Formula	Space group	Theory	Spectral position of the reflectivity minimum [nm]	R at the reflectance dip [%]
PtAs	P-3m1	r²SCAN	650	52
Pt2GaSi	Pmmn	r²SCAN	690	49
Ga3Bi	P6_3/mmc	r²SCAN	490	76
EuBe2P2	P-3m1	r²SCAN	410	30
CsPaPt2Sb2	P-3m1	r2SCAN+rVV10	450	35
MgNiGa2	Cmcm	r²SCAN	480	51
Zr6Ru5Cu	Immm	r²SCAN	500	47
Ti2AuZn	P4/mmm	r²SCAN	570	46
HfPd6Sn	P4/mmm	r²SCAN	610	56
LuMnSi	Pnma	r²SCAN	570	43
Zr4C2AsS	P-6m2	r²SCAN	530	37
LaAu3Ga4	P4/mmm	r²SCAN	630	54